First-principles data

1. Ba2SrZn2Ga2 (R-3m), (11-20) surface, 9.0 Å film: PET-OMat-S (machine-learned potential) E_surf 0.5 J m⁻²
2. (1 1 0)-oriented MgYPdAg surface (F-43m), 21.6 Å film: HSE03 (remark: doubtful: it includes the strain energy of another functional's geometry) E_surf 0.9 J m⁻²
3. ZrPd5In4 (P4/mmm), (101) surface, 13.0 Å film: PET-MAD-S 1.6 (machine-learned potential) E_surf 1.4 J m⁻²
4. (1 1 0)-oriented TiMoC surface (I4_1md), 6.0 Å film: r²SCAN E_surf 2.9 J m⁻²